Relaxed structures from a DFT study of the reaction O-H* + ZrI4 → O-ZrI3* + HI (first ligand exchange) on hydroxylated α-Al2O3(0001), with 15.3 bridging OH per nm²

They can include metastable forms, forms that only their symmetry keeps from distorting, and reference structures, such as a clean host or a free molecule. Many lattices were held, and may come from another functional. Learned potentials proposed many of the starting structures, and made any amorphous part.

A slab (49 Al, 21 H, 4 I, 84 O and 1 Zr atoms), relaxed in r2SCAN+rVV10 with the first 35 atoms held:
159
Lattice="12.5758 0 0 -6.2879 10.891 0 0 0 25" pbc="T T F"
Al 0.001 0 6
Al 8.085 1.556 6
Al 3.594 3.112 6
Al -0.897 4.668 6
Al 7.187 6.224 6
Al 2.696 7.78 6
Al -1.796 9.335 6
O 11.002 0.59 6.137
O 1.299 1.069 6.137
O 3.871 1.453 6.137
O 6.511 2.146 6.137
O 9.383 2.625 6.137
O -0.621 3.009 6.137
O 2.019 3.702 6.137
O 4.892 4.181 6.137
O 7.464 4.565 6.137
O -2.472 5.258 6.137
O 0.401 5.737 6.137
O 2.972 6.121 6.137
O 5.612 6.814 6.137
O -4.091 7.293 6.137
O -1.519 7.677 6.137
O 1.121 8.369 6.137
O 3.994 8.848 6.137
O 6.565 9.233 6.137
O -3.37 9.925 6.137
O -0.498 10.404 6.137
O 2.074 10.789 6.137
Al 5.391 1.038 7.002
Al 0.899 2.594 7.002
Al 8.984 4.149 7.002
Al 4.492 5.705 7.002
Al 0.001 7.261 7.002
Al -4.491 8.817 7.002
Al 3.594 10.373 7.002
Al 2.697 0.52 7.28
Al 10.779 2.076 7.279
Al 6.289 3.628 7.279
Al 1.795 5.185 7.276
Al -2.694 6.741 7.277
Al 5.392 8.3 7.276
Al 0.898 9.857 7.28
O 4.279 0.066 8.282
O 6.787 0.555 8.277
O 9.597 0.931 8.276
O -0.213 1.627 8.275
O 2.297 2.119 8.279
O 5.106 2.487 8.278
O 7.867 3.176 8.277
O 10.377 3.67 8.272
O 0.616 4.049 8.282
O 3.375 4.738 8.283
O 5.884 5.227 8.274
O 8.7 5.6 8.27
O -1.113 6.291 8.277
O 1.4 6.779 8.278
O 4.201 7.155 8.276
O 6.97 7.846 8.273
O -3.091 8.338 8.276
O -0.28 8.709 8.283
O 2.483 9.4 8.286
O 4.993 9.894 8.279
O -4.769 10.27 8.27
Al 0.011 0.011 9.146
Al 7.192 6.22 9.14
Al 2.69 7.776 9.134
Al 8.082 1.554 9.158
Al 3.598 3.106 9.152
Al -0.909 4.664 9.151
Al -1.796 9.335 9.159
Al 5.384 1.03 9.617
Al 0.894 2.597 9.615
Al 8.973 4.145 9.613
Al 4.492 5.697 9.595
Al -0.015 7.27 9.605
Al -4.473 8.82 9.598
Al 3.598 10.388 9.608
O -0.629 3.241 10.449
O 7.444 4.788 10.44
O 5.775 6.719 10.442
O 8.282 7.183 10.449
O 6.589 9.477 10.434
O 8.364 0.118 10.457
O 11.193 0.484 10.455
O 1.116 0.969 10.464
O 3.86 1.671 10.468
O 6.689 2.024 10.464
O 9.194 2.515 10.463
O 2.217 3.606 10.467
O 4.685 4.069 10.462
O -2.292 5.146 10.458
O 0.212 5.656 10.466
O 2.986 6.349 10.495
O -1.531 7.894 10.467
O 1.32 8.247 10.469
O 3.841 8.725 10.468
O -3.181 9.813 10.462
O -0.678 10.282 10.47
Al 1.783 5.187 11.337
Al 5.466 8.332 11.304
Al 2.696 0.506 11.419
Al 10.779 2.081 11.401
Al 6.283 3.612 11.401
Al -2.733 6.729 11.394
Al 0.907 9.858 11.39
Al 12.552 0.031 11.721
Al 8.061 1.575 11.735
Al 3.568 3.104 11.725
Al -0.922 4.695 11.725
Al 7.142 6.227 11.704
Al 2.738 7.835 11.688
Al -1.814 9.339 11.729
O 0.652 4.289 12.503
H 4.161 5.142 12.461
O 5.957 5.123 12.49
O 5.121 9.747 12.536
O 6.926 0.426 12.59
O 9.604 1.099 12.567
O -0.432 1.537 12.619
O 2.416 2.021 12.587
O 5.091 2.674 12.583
O 7.641 3.096 12.606
O -2.034 3.558 12.599
O 8.656 5.757 12.55
O -1.412 6.179 12.629
O 6.706 7.745 12.578
O -2.971 8.223 12.584
O -0.258 8.807 12.576
O 2.275 9.318 12.586
O -4.783 10.438 12.572
O -2.22 10.856 12.622
H 4.8 0.603 12.687
H 0.337 2.13 12.664
H 8.373 3.733 12.669
O 3.262 4.758 12.653
O 1.669 6.676 12.69
H 7.439 8.375 12.69
H 2.997 9.965 12.68
H -0.842 6.928 12.826
O 4.096 7.257 12.821
H 0.85 7.166 12.88
H 6.077 4.979 13.448
H 7.22 0.193 13.477
H 9.772 1.31 13.488
H 2.615 1.894 13.522
H 5.24 2.93 13.504
H -1.713 3.328 13.477
H 0.807 4.222 13.462
H 8.824 5.914 13.481
H 4.496 7.87 13.467
H -2.734 8.007 13.49
H -0.111 9.044 13.503
H 5.335 9.578 13.464
H -4.626 10.662 13.491
Zr 2.929 6.169 14.484
I 1.621 3.806 15.633
I 5.231 4.771 15.656
I 0.624 7.441 15.678
I 4.252 8.422 15.822

A slab (49 Al, 21 H, 4 I, 84 O and 1 Zr atoms), relaxed in r2SCAN+rVV10 with the first 35 atoms held:
159
Lattice="12.5758 0 0 -6.2879 10.891 0 0 0 25" pbc="T T F"
Al 0.001 0 6
Al 8.085 1.556 6
Al 3.594 3.112 6
Al -0.897 4.668 6
Al 7.187 6.224 6
Al 2.696 7.78 6
Al -1.796 9.335 6
O 11.002 0.59 6.137
O 1.299 1.069 6.137
O 3.871 1.453 6.137
O 6.511 2.146 6.137
O 9.383 2.625 6.137
O -0.621 3.009 6.137
O 2.019 3.702 6.137
O 4.892 4.181 6.137
O 7.464 4.565 6.137
O -2.472 5.258 6.137
O 0.401 5.737 6.137
O 2.972 6.121 6.137
O 5.612 6.814 6.137
O -4.091 7.293 6.137
O -1.519 7.677 6.137
O 1.121 8.369 6.137
O 3.994 8.848 6.137
O 6.565 9.233 6.137
O -3.37 9.925 6.137
O -0.498 10.404 6.137
O 2.074 10.789 6.137
Al 5.391 1.038 7.002
Al 0.899 2.594 7.002
Al 8.984 4.149 7.002
Al 4.492 5.705 7.002
Al 0.001 7.261 7.002
Al -4.491 8.817 7.002
Al 3.594 10.373 7.002
Al 2.696 0.518 7.278
Al 10.779 2.075 7.28
Al 6.291 3.629 7.279
Al 1.795 5.187 7.276
Al -2.694 6.742 7.277
Al 5.391 8.3 7.278
Al 0.897 9.856 7.279
O 4.276 0.066 8.275
O 6.788 0.558 8.273
O 9.599 0.93 8.277
O -0.214 1.624 8.277
O 2.295 2.12 8.279
O 5.107 2.488 8.274
O 7.868 3.178 8.279
O 10.379 3.67 8.272
O 0.618 4.045 8.28
O 3.375 4.738 8.283
O 5.887 5.229 8.279
O 8.699 5.598 8.275
O -1.113 6.289 8.274
O 1.402 6.78 8.276
O 4.205 7.155 8.281
O 6.968 7.844 8.279
O -3.095 8.338 8.273
O -0.282 8.709 8.276
O 2.484 9.4 8.285
O 4.99 9.892 8.281
O -4.774 10.269 8.272
Al 0.005 0.004 9.147
Al 3.599 3.109 9.143
Al -0.905 4.664 9.146
Al 7.193 6.221 9.149
Al 2.692 7.779 9.142
Al 8.086 1.553 9.156
Al -1.798 9.335 9.152
Al 5.388 1.031 9.607
Al 0.895 2.597 9.612
Al 8.978 4.147 9.614
Al 4.492 5.701 9.598
Al -0.015 7.268 9.603
Al -4.482 8.814 9.603
Al 3.591 10.379 9.614
O -1.533 7.896 10.45
O 6.575 9.467 10.446
O 8.357 0.121 10.457
O 11.19 0.478 10.465
O 1.115 0.968 10.465
O 3.858 1.67 10.451
O 6.694 2.029 10.456
O 9.197 2.517 10.464
O -0.624 3.236 10.452
O 2.212 3.604 10.48
O 4.697 4.067 10.456
O 7.449 4.79 10.458
O -2.287 5.145 10.458
O 0.218 5.643 10.452
O 2.986 6.351 10.489
O 5.775 6.709 10.469
O 8.289 7.179 10.458
O 1.308 8.251 10.456
O 3.822 8.731 10.487
O -3.186 9.813 10.454
O -0.689 10.292 10.454
Al 5.435 8.317 11.339
Al 2.696 0.502 11.395
Al 10.78 2.079 11.402
Al 6.291 3.609 11.391
Al 1.781 5.207 11.351
Al -2.698 6.734 11.404
Al 0.885 9.862 11.392
Al 12.555 0.032 11.718
Al 8.062 1.576 11.732
Al 3.572 3.083 11.702
Al -0.91 4.686 11.711
Al 7.163 6.231 11.718
Al 2.651 7.816 11.702
Al -1.821 9.339 11.721
O 0.663 4.226 12.527
H 4.263 5.052 12.476
O 5.965 5.125 12.538
O -0.27 8.856 12.538
O 6.918 0.448 12.588
O 9.605 1.098 12.564
O -0.427 1.539 12.624
O 2.445 2.005 12.614
O 5.106 2.658 12.555
O 7.649 3.104 12.608
O -2.032 3.563 12.597
O 3.328 4.712 12.623
O 8.689 5.759 12.566
O -1.323 6.199 12.607
O 6.733 7.751 12.598
O -2.964 8.217 12.581
O 2.254 9.332 12.585
O 5.148 9.756 12.593
O -4.775 10.434 12.561
O -2.226 10.864 12.613
H 4.819 0.584 12.662
H 0.328 2.151 12.67
H 8.387 3.736 12.662
O 1.674 6.61 12.702
H -0.609 6.855 12.677
H 7.488 8.365 12.656
H 2.983 9.973 12.653
O 4.122 7.353 12.801
H 4.329 8.058 13.436
H 5.54 9.551 13.45
H 7.206 0.192 13.469
H 9.774 1.296 13.487
H 2.81 1.749 13.467
H 5.237 2.888 13.484
H -1.712 3.329 13.473
H 0.662 4.446 13.472
H 6.116 4.927 13.474
H 8.865 5.975 13.484
H -2.668 8.03 13.481
H -0.145 9.038 13.475
H -4.591 10.646 13.478
Zr 2.818 6.148 14.23
I 4.71 4.464 15.674
I 0.665 5.184 15.846
H -0.617 7.316 15.896
I 3.277 8.393 15.867
I -1.468 8.735 15.941

A slab (49 Al, 21 H, 4 I, 84 O and 1 Zr atoms), relaxed in r2SCAN+rVV10 with the first 35 atoms held:
159
Lattice="12.5758 0 0 -6.2879 10.891 0 0 0 25" pbc="T T F"
Al 0.001 0 6
Al 8.085 1.556 6
Al 3.594 3.112 6
Al -0.897 4.668 6
Al 7.187 6.224 6
Al 2.696 7.78 6
Al -1.796 9.335 6
O 11.002 0.59 6.137
O 1.299 1.069 6.137
O 3.871 1.453 6.137
O 6.511 2.146 6.137
O 9.383 2.625 6.137
O -0.621 3.009 6.137
O 2.019 3.702 6.137
O 4.892 4.181 6.137
O 7.464 4.565 6.137
O -2.472 5.258 6.137
O 0.401 5.737 6.137
O 2.972 6.121 6.137
O 5.612 6.814 6.137
O -4.091 7.293 6.137
O -1.519 7.677 6.137
O 1.121 8.369 6.137
O 3.994 8.848 6.137
O 6.565 9.233 6.137
O -3.37 9.925 6.137
O -0.498 10.404 6.137
O 2.074 10.789 6.137
Al 5.391 1.038 7.002
Al 0.899 2.594 7.002
Al 8.984 4.149 7.002
Al 4.492 5.705 7.002
Al 0.001 7.261 7.002
Al -4.491 8.817 7.002
Al 3.594 10.373 7.002
Al 2.696 0.516 7.279
Al 10.778 2.072 7.279
Al 6.291 3.63 7.278
Al 1.798 5.188 7.273
Al -2.696 6.745 7.278
Al 5.393 8.299 7.28
Al 0.898 9.857 7.279
O 4.278 0.069 8.279
O 6.789 0.561 8.277
O 9.599 0.932 8.28
O -0.215 1.621 8.281
O 2.294 2.116 8.276
O 5.11 2.491 8.276
O 7.871 3.178 8.281
O 10.381 3.666 8.273
O 0.615 4.042 8.279
O 3.377 4.733 8.279
O 5.89 5.224 8.277
O 8.701 5.598 8.277
O -1.113 6.29 8.273
O 1.398 6.782 8.278
O 4.207 7.153 8.274
O 6.974 7.846 8.276
O -3.092 8.34 8.273
O -0.283 8.711 8.279
O 2.475 9.405 8.277
O 4.991 9.895 8.277
O -4.773 10.267 8.274
Al 3.602 3.105 9.136
Al -0.908 4.664 9.129
Al 2.697 7.79 9.144
Al 8.087 1.555 9.159
Al 7.194 6.226 9.155
Al -1.8 9.338 9.158
Al -6.284 10.882 9.155
Al 5.394 1.034 9.615
Al 0.89 2.571 9.599
Al 8.974 4.148 9.614
Al 4.509 5.71 9.596
Al -0.015 7.278 9.6
Al -4.485 8.817 9.613
Al 3.593 10.379 9.615
O 3.863 1.682 10.449
O 0.206 5.625 10.444
O 2.969 6.341 10.445
O 5.808 6.705 10.444
O 3.807 8.737 10.446
O 8.363 0.125 10.466
O 11.19 0.48 10.475
O 1.115 0.954 10.458
O 6.694 2.041 10.466
O 9.201 2.519 10.468
O -0.616 3.228 10.469
O 2.202 3.594 10.459
O 4.688 4.087 10.477
O 7.46 4.79 10.467
O -2.283 5.147 10.451
O 8.307 7.185 10.464
O -1.529 7.898 10.453
O 1.308 8.239 10.478
O 6.567 9.455 10.459
O -3.181 9.813 10.465
O -0.676 10.292 10.461
Al 1.794 5.2 11.237
Al 2.699 0.517 11.403
Al 10.765 2.058 11.416
Al 6.295 3.635 11.421
Al -2.691 6.743 11.398
Al 5.396 8.292 11.388
Al 0.909 9.862 11.409
Al 12.57 0 11.725
Al 8.055 1.581 11.731
Al 3.597 3.116 11.697
Al -0.927 4.65 11.682
Al 7.165 6.244 11.723
Al 2.696 7.804 11.719
Al -1.797 9.349 11.729
O -1.254 6.189 12.526
O 4.225 7.297 12.497
O -0.244 8.873 12.548
O 6.924 0.45 12.594
O 9.585 1.117 12.603
O -0.378 1.559 12.555
O 2.428 2.051 12.57
O 5.108 2.683 12.559
O 7.661 3.106 12.622
H 0.823 3.264 12.6
O -2.022 3.551 12.599
O 0.697 4.246 12.612
O 3.142 4.715 12.645
O 6.007 5.131 12.583
O 8.702 5.777 12.584
O 1.544 6.594 12.649
H 0.646 7.002 12.648
O 6.766 7.766 12.609
O -2.92 8.215 12.61
H 7.511 8.389 12.649
O 2.271 9.303 12.614
O 5.136 9.77 12.596
O -4.757 10.445 12.576
O -2.223 10.877 12.609
H 4.816 0.601 12.678
H 8.4 3.735 12.667
H 3.926 5.318 12.652
H 3.031 9.904 12.705
H 7.216 0.193 13.473
H 9.659 1.432 13.508
H -0.463 1.631 13.514
H 2.703 1.872 13.482
H 5.187 2.841 13.508
H -1.752 3.426 13.523
H 6.238 4.908 13.49
H 8.774 6.058 13.5
H -1.337 6.24 13.491
H 4.345 7.404 13.453
H -2.623 8.057 13.513
H -0.1 8.962 13.497
H 5.429 9.461 13.459
H -4.564 10.669 13.489
Zr 1.747 5.1 14.402
I -0.197 3.206 15.614
I 3.536 3.156 15.64
I -0.227 6.966 15.582
I 3.549 6.926 15.697

A slab (49 Al, 21 H, 4 I, 84 O and 1 Zr atoms), relaxed in r2SCAN+rVV10 with the first 35 atoms held:
159
Lattice="12.5758 0 0 -6.2879 10.891 0 0 0 25" pbc="T T F"
Al 0.001 0 6
Al 8.085 1.556 6
Al 3.594 3.112 6
Al -0.897 4.668 6
Al 7.187 6.224 6
Al 2.696 7.78 6
Al -1.796 9.335 6
O 11.002 0.59 6.137
O 1.299 1.069 6.137
O 3.871 1.453 6.137
O 6.511 2.146 6.137
O 9.383 2.625 6.137
O -0.621 3.009 6.137
O 2.019 3.702 6.137
O 4.892 4.181 6.137
O 7.464 4.565 6.137
O -2.472 5.258 6.137
O 0.401 5.737 6.137
O 2.972 6.121 6.137
O 5.612 6.814 6.137
O -4.091 7.293 6.137
O -1.519 7.677 6.137
O 1.121 8.369 6.137
O 3.994 8.848 6.137
O 6.565 9.233 6.137
O -3.37 9.925 6.137
O -0.498 10.404 6.137
O 2.074 10.789 6.137
Al 5.391 1.038 7.002
Al 0.899 2.594 7.002
Al 8.984 4.149 7.002
Al 4.492 5.705 7.002
Al 0.001 7.261 7.002
Al -4.491 8.817 7.002
Al 3.594 10.373 7.002
Al 2.696 0.517 7.28
Al 10.778 2.073 7.279
Al 6.291 3.63 7.279
Al 1.797 5.187 7.275
Al -2.697 6.743 7.278
Al 5.393 8.3 7.279
Al 0.899 9.857 7.279
O 4.28 0.066 8.28
O 6.788 0.558 8.28
O 9.598 0.931 8.28
O -0.216 1.625 8.281
O 2.294 2.118 8.274
O 5.111 2.489 8.275
O 7.869 3.176 8.28
O 10.38 3.664 8.272
O 0.614 4.047 8.283
O 3.377 4.733 8.279
O 5.889 5.224 8.275
O 8.699 5.597 8.275
O -1.111 6.29 8.277
O 1.398 6.782 8.281
O 4.207 7.154 8.271
O 6.973 7.848 8.274
O -3.091 8.338 8.273
O -0.282 8.71 8.283
O 2.475 9.404 8.277
O 4.992 9.899 8.277
O -4.772 10.268 8.273
Al 3.602 3.104 9.136
Al -0.913 4.661 9.138
Al 2.7 7.79 9.138
Al 8.086 1.555 9.159
Al 7.191 6.225 9.154
Al -1.802 9.335 9.157
Al -6.282 10.889 9.156
Al 5.393 1.03 9.615
Al 0.889 2.58 9.603
Al 8.968 4.145 9.615
Al 4.511 5.707 9.596
Al -0.014 7.276 9.6
Al -4.489 8.819 9.609
Al 3.6 10.385 9.614
O 3.864 1.678 10.447
O -2.285 5.146 10.443
O 2.975 6.342 10.444
O 5.807 6.708 10.439
O 3.815 8.741 10.439
O 8.365 0.12 10.466
O 11.191 0.49 10.477
O 1.113 0.959 10.455
O 6.692 2.031 10.468
O 9.196 2.516 10.466
O -0.611 3.243 10.474
O 2.204 3.6 10.457
O 4.689 4.082 10.475
O 7.448 4.785 10.462
O 0.209 5.643 10.469
O 8.295 7.183 10.452
O -1.527 7.894 10.464
O 1.312 8.234 10.485
O 6.57 9.464 10.455
O -3.181 9.814 10.46
O -0.673 10.282 10.47
Al 1.801 5.203 11.248
Al 2.697 0.517 11.404
Al 10.765 2.075 11.419
Al 6.292 3.628 11.422
Al -2.725 6.73 11.384
Al 5.414 8.305 11.385
Al 0.918 9.848 11.397
Al -0.007 0.015 11.728
Al 8.052 1.571 11.73
Al 3.596 3.11 11.696
Al -0.927 4.686 11.702
Al 7.144 6.239 11.728
Al 2.741 7.804 11.706
Al -1.81 9.344 11.724
O 8.678 5.754 12.549
O 4.259 7.312 12.486
O 6.926 0.419 12.597
O 9.583 1.121 12.606
O -0.379 1.575 12.56
O 2.423 2.044 12.554
O 5.106 2.67 12.559
O 7.654 3.094 12.621
H 0.811 3.287 12.602
O -2.029 3.566 12.584
O 0.703 4.271 12.619
O 3.15 4.703 12.647
O 5.988 5.123 12.58
O -1.392 6.157 12.604
O 6.773 7.773 12.602
O -2.947 8.217 12.587
H 7.533 8.377 12.642
O -0.255 8.806 12.579
O 2.271 9.289 12.609
O 5.139 9.782 12.592
O -4.758 10.452 12.575
O -2.217 10.867 12.609
H 4.811 0.604 12.68
H 8.393 3.726 12.655
H 3.945 5.289 12.661
O 1.617 6.611 12.68
H 3.022 9.901 12.713
H 0.835 7.191 12.769
H -0.859 6.899 12.902
H 4.384 7.376 13.447
H 7.243 0.184 13.474
H 9.657 1.444 13.508
H -0.473 1.655 13.518
H 2.674 1.878 13.478
H 5.177 2.822 13.509
H -1.786 3.477 13.521
H 6.204 4.925 13.497
H 8.882 5.923 13.47
H -2.717 8.016 13.499
H -0.126 9.049 13.505
H 5.429 9.468 13.454
H -4.563 10.672 13.488
Zr 1.769 5.088 14.431
I 3.427 2.979 15.635
I -0.287 3.302 15.616
I 0.051 7.072 15.623
I 3.842 6.68 15.675

A slab (49 Al, 21 H, 4 I, 84 O and 1 Zr atoms), relaxed in r2SCAN+rVV10 with the first 35 atoms held:
159
Lattice="12.5758 0 0 -6.2879 10.891 0 0 0 25" pbc="T T F"
Al 0.001 0 6
Al 8.085 1.556 6
Al 3.594 3.112 6
Al -0.897 4.668 6
Al 7.187 6.224 6
Al 2.696 7.78 6
Al -1.796 9.335 6
O 11.002 0.59 6.137
O 1.299 1.069 6.137
O 3.871 1.453 6.137
O 6.511 2.146 6.137
O 9.383 2.625 6.137
O -0.621 3.009 6.137
O 2.019 3.702 6.137
O 4.892 4.181 6.137
O 7.464 4.565 6.137
O -2.472 5.258 6.137
O 0.401 5.737 6.137
O 2.972 6.121 6.137
O 5.612 6.814 6.137
O -4.091 7.293 6.137
O -1.519 7.677 6.137
O 1.121 8.369 6.137
O 3.994 8.848 6.137
O 6.565 9.233 6.137
O -3.37 9.925 6.137
O -0.498 10.404 6.137
O 2.074 10.788 6.137
Al 5.39 1.038 7.002
Al 0.899 2.594 7.002
Al 8.984 4.149 7.002
Al 4.492 5.705 7.002
Al 0.001 7.261 7.002
Al -4.49 8.817 7.002
Al 3.594 10.373 7.002
Al 2.696 0.519 7.279
Al 10.78 2.075 7.279
Al 6.289 3.631 7.278
Al 1.797 5.187 7.279
Al -2.694 6.742 7.279
Al 5.39 8.298 7.279
Al 0.899 9.854 7.278
O 4.275 0.067 8.279
O 6.787 0.559 8.275
O 9.598 0.932 8.277
O -0.215 1.622 8.279
O 2.296 2.115 8.277
O 5.106 2.488 8.277
O 7.869 3.179 8.277
O 10.381 3.671 8.276
O 0.616 4.043 8.278
O 3.377 4.734 8.279
O 5.889 5.226 8.276
O 8.7 5.6 8.278
O -1.114 6.29 8.278
O 1.398 6.783 8.277
O 4.209 7.156 8.277
O 6.971 7.846 8.279
O -3.093 8.339 8.276
O -0.282 8.711 8.277
O 2.48 9.402 8.278
O 4.991 9.894 8.276
O -4.773 10.267 8.277
Al 8.085 1.556 9.147
Al 7.187 6.222 9.15
Al 2.696 7.779 9.149
Al -1.794 9.334 9.149
Al -6.286 10.889 9.149
Al 3.595 3.11 9.15
Al -0.897 4.667 9.15
Al 5.387 1.038 9.606
Al 0.896 2.594 9.608
Al 8.98 4.151 9.606
Al 4.488 5.706 9.607
Al -0.002 7.262 9.607
Al -4.492 8.817 9.607
Al 3.59 10.374 9.606
O 8.359 0.119 10.458
O 11.187 0.477 10.464
O 1.112 0.964 10.464
O 3.869 1.678 10.461
O 6.695 2.036 10.459
O 9.195 2.52 10.458
O -0.623 3.232 10.461
O 2.203 3.589 10.465
O 4.704 4.076 10.464
O 7.462 4.789 10.46
O -2.288 5.144 10.464
O 0.212 5.63 10.461
O 2.969 6.345 10.457
O 5.799 6.7 10.462
O 8.298 7.187 10.463
O -1.522 7.9 10.457
O 1.308 8.261 10.463
O 3.804 8.745 10.464
O 6.565 9.457 10.457
O -3.186 9.813 10.465
O -0.687 10.298 10.458
Al 2.697 0.517 11.383
Al 10.779 2.073 11.382
Al 6.288 3.63 11.383
Al 1.797 5.186 11.383
Al -2.693 6.74 11.383
Al 5.392 8.296 11.377
Al 0.897 9.853 11.383
Al 12.555 0.019 11.716
Al 8.061 1.577 11.71
Al 3.57 3.134 11.719
Al -0.921 4.687 11.718
Al 7.165 6.243 11.718
Al 2.674 7.8 11.717
Al -1.818 9.354 11.716
O 6.93 0.446 12.584
H 4.828 0.598 12.638
O 9.6 1.1 12.554
O -0.425 1.538 12.628
O 2.45 1.996 12.608
H 0.329 2.155 12.648
O 5.112 2.657 12.564
O 7.66 3.095 12.623
O -2.045 3.552 12.606
H 8.416 3.709 12.645
O 0.621 4.211 12.565
O 3.167 4.655 12.626
O 6.042 5.109 12.608
H 3.918 5.274 12.645
O 8.707 5.767 12.563
O -1.321 6.209 12.623
O 1.541 6.669 12.59
H -0.565 6.823 12.638
O 4.219 7.32 12.55
O 6.763 7.764 12.623
O -2.939 8.22 12.608
H 7.518 8.379 12.645
O -0.274 8.876 12.551
O 2.274 9.318 12.646
O 5.145 9.772 12.599
O -4.767 10.434 12.564
O -2.217 10.875 12.626
H 3.026 9.938 12.651
H 7.281 0.182 13.439
H 2.86 1.705 13.428
H -1.645 3.262 13.431
H 6.447 4.82 13.43
H 1.915 6.4 13.434
H -2.533 7.931 13.43
H 5.547 9.471 13.419
H 9.744 1.374 13.461
H 5.283 2.917 13.47
H 0.79 4.479 13.469
H 8.875 6.031 13.468
H 4.393 7.553 13.463
H -0.11 9.124 13.463
H -4.602 10.699 13.469
I 10.622 0.141 15.893
I 2.968 6.803 16.018
I -0.072 10.199 16.017
Zr 2.402 9.351 16.706
I 2.445 9.401 19.385

A slab (49 Al, 21 H, 4 I, 84 O and 1 Zr atoms), relaxed in r2SCAN+rVV10 with the first 35 atoms held:
159
Lattice="12.5758 0 0 -6.2879 10.891 0 0 0 25" pbc="T T F"
Al 0.001 0 6
Al 8.085 1.556 6
Al 3.594 3.112 6
Al -0.897 4.668 6
Al 7.187 6.224 6
Al 2.696 7.78 6
Al -1.796 9.335 6
O 11.002 0.59 6.137
O 1.299 1.069 6.137
O 3.871 1.453 6.137
O 6.511 2.146 6.137
O 9.383 2.625 6.137
O -0.621 3.009 6.137
O 2.019 3.702 6.137
O 4.892 4.181 6.137
O 7.464 4.565 6.137
O -2.472 5.258 6.137
O 0.401 5.737 6.137
O 2.972 6.121 6.137
O 5.612 6.814 6.137
O -4.091 7.293 6.137
O -1.519 7.677 6.137
O 1.121 8.369 6.137
O 3.994 8.848 6.137
O 6.565 9.233 6.137
O -3.37 9.925 6.137
O -0.498 10.404 6.137
O 2.074 10.789 6.137
Al 5.391 1.038 7.002
Al 0.899 2.594 7.002
Al 8.984 4.149 7.002
Al 4.492 5.705 7.002
Al 0.001 7.261 7.002
Al -4.491 8.817 7.002
Al 3.594 10.373 7.002
Al 2.696 0.52 7.273
Al 10.778 2.077 7.278
Al 6.291 3.631 7.279
Al 1.797 5.189 7.279
Al -2.694 6.739 7.279
Al 5.388 8.296 7.279
Al 0.902 9.854 7.278
O 4.275 0.065 8.279
O 6.789 0.557 8.277
O 9.599 0.93 8.277
O -0.215 1.623 8.273
O 2.296 2.115 8.278
O 5.105 2.486 8.274
O 7.872 3.178 8.276
O 10.382 3.673 8.273
O 0.616 4.043 8.279
O 3.373 4.737 8.277
O 5.889 5.227 8.277
O 8.701 5.599 8.275
O -1.112 6.293 8.279
O 1.399 6.784 8.277
O 4.21 7.155 8.28
O 6.971 7.844 8.281
O -3.095 8.34 8.276
O -0.279 8.714 8.275
O 2.481 9.402 8.281
O 4.992 9.889 8.273
O -4.774 10.266 8.279
Al 3.595 3.122 9.143
Al -1.787 9.328 9.136
Al 6.279 10.888 9.129
Al 8.093 1.558 9.154
Al -0.902 4.671 9.158
Al 7.19 6.215 9.156
Al 2.697 7.778 9.159
Al 5.408 1.042 9.596
Al 0.884 2.611 9.601
Al 8.989 4.15 9.613
Al 4.492 5.711 9.615
Al 0.005 7.257 9.616
Al -4.499 8.794 9.599
Al 3.584 10.371 9.615
O 1.105 0.958 10.445
O 3.869 1.674 10.445
O 6.706 2.038 10.444
O 4.705 4.07 10.447
O -1.527 7.906 10.449
O 8.358 0.123 10.467
O 11.191 0.479 10.452
O 9.206 2.518 10.464
O -0.63 3.23 10.453
O 2.207 3.571 10.478
O 7.464 4.787 10.459
O -2.282 5.146 10.464
O 0.222 5.625 10.461
O 2.973 6.348 10.466
O 5.801 6.703 10.475
O 8.301 7.177 10.458
O 1.304 8.265 10.465
O 3.811 8.742 10.468
O 6.571 9.451 10.469
O -3.187 9.817 10.459
O -0.701 10.31 10.476
Al 2.692 0.533 11.236
Al 10.784 2.076 11.398
Al 6.294 3.624 11.389
Al 1.808 5.194 11.409
Al -2.691 6.74 11.403
Al 5.376 8.282 11.416
Al 0.906 9.858 11.42
Al 8.064 1.576 11.723
Al 3.595 3.136 11.72
Al -0.898 4.682 11.73
Al 7.18 6.222 11.725
Al 2.666 7.805 11.731
Al -1.792 9.338 11.697
Al 6.26 10.874 11.682
O -0.355 1.522 12.526
O 5.123 2.63 12.498
O 0.654 4.204 12.548
O 4.043 0.047 12.645
O 6.905 0.464 12.582
H 4.827 0.649 12.65
O 9.601 1.11 12.585
O 2.444 1.926 12.649
H 1.545 2.332 12.649
O 7.664 3.098 12.61
O -2.021 3.548 12.61
H 8.41 3.722 12.649
O 3.168 4.634 12.615
O 6.034 5.102 12.596
O 8.718 5.776 12.576
O -1.325 6.21 12.608
O 1.535 6.674 12.593
O 4.196 7.341 12.603
O 6.809 7.782 12.554
O -2.96 8.274 12.572
O -0.28 8.906 12.557
O 2.271 9.329 12.622
H -4.569 9.487 12.601
O 5.166 9.774 12.601
O -4.692 10.469 12.613
H 3.928 5.236 12.707
H -0.574 6.826 12.677
H 3.011 9.96 12.667
H 7.131 0.242 13.491
H 9.673 1.388 13.501
H -0.439 1.57 13.491
H 5.243 2.736 13.455
H -1.726 3.39 13.513
H 0.8 4.292 13.496
H 6.328 4.793 13.459
H 8.912 5.996 13.489
H 1.825 6.418 13.473
H 4.269 7.655 13.507
H 6.724 7.853 13.514
H -2.683 8.093 13.484
H -0.202 9.064 13.506
H 5.439 9.647 13.524
Zr 2.653 0.43 14.402
I 0.667 2.289 15.581
I -1.822 9.395 15.639
I 7.016 9.417 15.617
I 4.441 2.267 15.703
